[RPBE//rev-vdW-DF2] adsorbed cyclo-C(CHO)CHCHCHCH on the (100) surface of iridium (remark: the same calculation in rev-vdW-DF2 missed its lab check): energy of formation from H₂O(g), CH₄(g) and H₂(g) = 7.22 eV
[RPBE//rev-vdW-DF2] C adatom on the Rh(211) surface with an initial C areal density of 5.6 nm⁻², cell cross-section 1.07 nm^2 (remark: the same calculation in rev-vdW-DF2 missed its lab check on clean surfaces; the layer has a lower arrangement that the search missed): ΔE_form (ref. CH₄(g) and H₂(g)) = 2.06 eV, ΔΔE_ads vs. clean surface (positive = weaker binding) = 0.72 eV
[HSE06] C_i near the SiO₂/4H-SiC(1-100) interface, 1.1 Å into the amorphous SiO2 from interface 1, bonded to 1 C + 1 O at charge +2, bonded to 1 O at charge -2, Fermi level at the VBM of 4H-SiC, against graphite (remark: one site in one model; includes a wider rearrangement of the stack; not checked against measurements): formation energy of the defect with charge q = +2 = -0.08 eV
[optB88-vdW//rev-vdW-DF2] CF on O/Ru(0001) at an O precoverage of 9.8 atoms/nm², cell cross-section 1.02 nm^2 (remark: the same calculation in rev-vdW-DF2 missed its lab check on clean surfaces): energy of formation from CH₄(g), HF(g) and H₂(g) = 1.77 eV, ΔΔE_ads vs. clean surface (positive = weaker binding) = 0.71 eV
[optB88-vdW//rev-vdW-DF2] CHOH on F/Mo(321) at an F precoverage of 10.8 atoms/nm², cell cross-section 1.11 nm^2 (remark: the same calculation in rev-vdW-DF2 missed its lab check on clean surfaces): energy of formation from CH₄(g), H₂O(g) and H₂(g) = 1.93 eV, ΔΔE_ads vs. clean surface (positive = weaker binding) = 1.00 eV
[HISS] O vacancy near the amorphous ZrO₂/amorphous Al₂O₃ interface, d = 1.9 Å from interface 1 into a-Al₂O₃, local coordination 3 × Al, EF = EV (a-ZrO₂), μ ref. O₂ molecule (remark: one site in one model; includes a wider rearrangement of the stack; not checked against measurements): formation energy of the defect with charge q = +1 = 3.19 eV
[r²SCAN+rVV10//rev-vdW-DF2] NiCl on the Al/Ni-terminated (110) surface of NiAl at an initial H coverage of 12.8 atoms nm⁻², cell cross-section 0.94 nm^2 (remark: the same calculation in rev-vdW-DF2 missed its lab check on clean surfaces): formation energy referenced to solid Ni and gas-phase HCl and H₂ = -0.73 eV, ΔΔE_ads vs. clean surface (positive = weaker binding) = -0.34 eV
[rev-vdW-DF2] AlHF* on Al-terminated D0₂₃ (tI16) ZrAl₃(110) (remark: this method missed its lab check): energy of formation from Al(s) and HF(g) = -2.08 eV
[RPBE//rev-vdW-DF2] AlHCl adsorbed on the Al-terminated Ni₂Al₃(10-11) surface (remark: the same calculation in rev-vdW-DF2 missed its lab check): energy of formation from Al(s) and HCl(g) = -1.84 eV